Computed values

La<sub>2</sub>SbSe (space group R-3m)
functional: PET-OMAD-S (machine-learned potential)
second-order elastic constant C<sub>44</sub>: 51.65 GPa
ν (Hill average): 0.312
aggregate compressional wave velocity V<sub>P</sub>: 3.875 km/s
transverse acoustic velocity v<sub>T</sub> in polycrystalline form: 2.025 km/s
Θ<sub>D</sub> (elastic): 215.5 K